Calculated properties

Formula	Symmetry	System	Theory	Remark	Result
formation of cyclo[CCCH₂CH₂CHCCH₂CH]* and H* from cyclo[CCCH₂CH₂CCHCH₂CH₂]* on the Ir(211) facet	-	-	RPBE//rev-vdW-DF2	not checked against measurements	reaction energy with each species adsorbed separately -0.15 eV
Al3Ti	I4/mmm	randomly placed Ti atoms on Al sites, D022 structure, 6.2 per 100 lattice sites, or 8% of the Al sites	r2SCAN on PBEsol geometries	-	approx. Ti share of PDOS(EF) 92 %; approx. Al share of PDOS(EF) 8 %
decomposition of adsorbed CHCHO to adsorbed HCO and adsorbed CH on the Mo(321) surface	-	-	rev-vdW-DF2	-	dTS(C–C) of the breaking bond 1.93 angstrom; absolute value of the transition-state imaginary frequency, frozen slab 319 1/cm; net atomic Bader charges summed over the adsorbate in the transition state -1.56 e; E_ZPE(TS) − E_ZPE(IS) -0.10 eV
gaseous ZnCl2(OH2)⁻	-	doublet, in loosely held pieces, anion of: aquadichlorozinc	ωB97X-D3(BJ)	-	Zn-Cl distance (min.) 2.286 angstrom; distance between the zinc and oxygen atoms 3.999 angstrom
Si• with Ge, O and Si back bonds near the interface of HfO₂/SiO₂ on Si₀.₅Ge₀.₅(001) coherently strained to Si	-	0.4 Å into the Si0.5Ge0.5 from interface 4, the lower (001) face of Si0.5Ge0.5 against SiO2, total charge 0, reaction: Si• + H2 → Si-H + H	LC-ωPBE + transition-state theory with a kT/h prefactor	one path at one site in one model; the released atom ends up bonded, not free; the same calculation in HSE06 missed its lab check	log10 of the forward rate constant (s⁻¹) from the ZPE-corrected barrier at 125 °C 2.4; log10 of the forward rate constant (s⁻¹) from the ZPE-corrected barrier at 400 °C 6.9
clean TiN(100)	-	C atom (bonded to 3 H and C) of intact adsorbed EtOH, surface concentration Γ = 0.86 nm⁻²	RPBE ΔSCF on r2SCAN+rVV10 geometries	not checked against measurements; the hole is probably overscreened in this small cell	core-level C 1s binding-energy shift (relative to C bonded to 3 H and C in gaseous EtOH, after adding the adsorbate-free surface's work function) -1.76 eV
amorphous In-Zn-O with In:Zn = 5:1	-	O atom (bonded to 4 In at 2.11 to 2.41 Å), no defects, quench #1	HSE06 on r2SCAN geometries	such values missed their lab check; a learned potential made the glass	NQCC C_Q for ¹⁷O 3.06 MHz
CuAl(111)	#12	outer planes as cut: Cu/AlCu/Cu/Al2 at depths of 0.0/0.3/0.7/1.4 Å, axes: 12.1 × 4.1 × 6.9 Å	r2SCAN+rVV10//rev-vdW-DF2	not checked against measurements	E_vac − EF 4.56 eV
Mg-segregated Cu(111)/Ti(0001) coincidence interface	-	one impurity atom per 0.66 nm², near-coincidence match of 4:3 surface cells, in-plane rotation 30°, misfit accommodated by straining the titanium -0.6% and -0.6%	PBEsol	the same calculation in r2SCAN missed its lab check; an idealized interface, with no sites tried inside the Ti; the conductor would break within itself first	ΔW_sep per solute atom (Rice-Wang), solute on the Ti fracture surface, negative for embrittlement -0.41 eV
gaseous ZrCpH3⁺	-	doublet, rearranged, cation of: (cyclopentadienyl)trihydridozirconium	ωB97X-D3(BJ)	-	zero-point vibrational energy 2.907 eV
CdTe	F-43m	Mg on Cd's site at the intrinsic stacking fault on (111), charge 0	r2SCAN	not checked against measurements	segregation energy at the site closest to the fault plane (negative = bound) -0.004 eV; change in fault energy per 1% of sites, estimated for a dilute random solid solution -0.1 mJ/m²
adsorbed NH₂ on Si-terminated IrSi(011), with lattice axes ordered b < a < c	-	cell cross-section 1.57 nm^2	rev-vdW-DF2	not checked against measurements	E_f per adsorbate at 0.6 nm⁻² (average, referenced to NH₃(g) and H₂(g)) -0.93 eV; E_f per adsorbate at 2.5 nm⁻² (average, referenced to NH₃(g) and H₂(g)) -0.88 eV; E_f per adsorbate at 5.1 nm⁻² (average, referenced to NH₃(g) and H₂(g)) -0.87 eV
an adatom of K on free-standing monolayer 1T-ZrS2	-	-	rev-vdW-DF2	a shallow level, mostly set by the cell's size; depends on the cell's size; such values missed their lab check	donor level (+1/0) above Ev 0.95 eV; donor level (+1/0) below Ec 0.19 eV; CTL (+1/0) w.r.t. vacuum -5.65 eV
gaseous AlMe2(SiH3)	-	name: dimethyl(silyl)aluminium	B2GP-PLYP-D3(BJ)//ωB97X-D3(BJ)	not checked against measurements	IP_vert 9.11 eV; ionization energy (adiabatic) 8.24 eV; adiabatic electron affinity 0.39 eV; anion VDE 1.10 eV
amorphous InGaZnO₄ generated with a cooling rate of 270 K/ps	-	O atom (bonded to 2 In, 1 Ga and 1 Zn at 1.87 to 2.32 Å), no defects, quench #2	r2SCAN	such values missed their lab check; a learned potential made the glass	NQCC C_Q for ¹⁷O 2.57 MHz; quadrupolar asymmetry 0.83
gaseous [AlMe2(SMe)]2	-	-	PBE0-D3(BJ)	-	central-atom-to-ligand Al-C distance 1.960 angstrom; central-atom-to-ligand Al-S distance 2.369 angstrom; intrinsic atomic orbital (IAO) charge of the central Al atom 0.90 e; QTAIM charge on the central Al 2.31 e; central atom–central atom distance 3.149 angstrom
gaseous Rh(chd)	-	name: (1,3-cyclohexadiene)rhodium	PBE0-D3(BJ)//ωB97X-D3(BJ)	not checked against measurements	IP_vert 5.93 eV; ionization energy (adiabatic) 5.76 eV; vertical electron affinity 0.40 eV; adiabatic electron affinity 0.46 eV; anion VDE 0.47 eV
near-interface O vacancy with F incorporated in an amorphous Al₂O₃/bixbyite In₂O₃(001) stack	-	1.9 Å deep in a-Al₂O₃, measured from interface 1	HISS	one site in one model; shallow levels aren't counted	charge state q of lowest formation energy for EF from VBM to CBM of bixbyite In₂O₃ 1 e
bilayer of GaSe-type In2SSe (Se-In-In-S from the bottom) on InSe sliding from AbbA BaaB to AbbA CbbC stacking	-	stacking written from the bottom layer up, anion sites capitalized, lattice mismatch fully accommodated by strain	LDA	not checked against measurements	peak interlayer shear stress (out of AbbA CbbC stacking) 381 MPa
dissociation of adsorbed CH₃Cl into adsorbed CH₃ and Cl on the Al/Ir-terminated IrAl(110) surface	-	-	r2SCAN+rVV10//rev-vdW-DF2	not checked against measurements	reaction energy with each species adsorbed separately -1.07 eV
carbon	#227	[100] tensile deformation with full transverse and shear relaxation	PBEsol	the same calculation in r2SCAN missed its lab check	ideal tensile strength (ITS, first local maximum in true stress) 214.5 GPa
one Sn atom filling a single Si vacancy in the top atomic layer of the Si-terminated (101̄2) facet of TaSi₂	-	-	rev-vdW-DF2	-	vertical position of Sn above the clean surface's outermost atoms 0.47 angstrom; off-site displacement of Sn 0.47 angstrom; minimum Sn–Si interatomic distance 2.82 angstrom; minimum Sn–Ta interatomic distance 2.88 angstrom; AIM atomic charge q_Sn -0.09 e; maximum host-atom displacement Δr_max 0.05 angstrom
gas-phase formation of Cu(C₂H₅) and Al(C₂H₅)₂Cl from CuCl and Al(C₂H₅)₃ via ligand exchange	-	-	ωB97M-V//ωB97X-D3(BJ)	not checked against measurements	enthalpy change of the reaction at 298 K -27.6 kJ/mol; ΔG of reaction at 100 °C and 1 bar -33.2 kJ/mol; ΔG of reaction at 200 °C and 1 bar -35.3 kJ/mol; ΔG of reaction at 300 °C and 1 bar -37.3 kJ/mol; ΔG of reaction at 400 °C and 1 bar -39.4 kJ/mol
H₂O₂ on Cl-terminated Si₀.₅Ge₀.₅(100)-(2×1), with one Cl per dimer atom	-	adsorbed as the whole molecule, 0.82 per square nanometre	r2SCAN+rVV10	one random arrangement of the alloy; at best metastable, as a reacted form is lower in r2SCAN+rVV10	adsorption-induced deformation energy of the surface 0.21 eV; adsorbate preparation energy 0.08 eV; interaction energy of the strained adsorbate and surface in the distortion/interaction analysis -0.69 eV; change in nonlocal dispersion energy on adsorption -0.26 eV; change in zero-point energy upon adsorption 0.06 eV; harmonic wavenumber of the highest-frequency adsorbate mode 3566 1/cm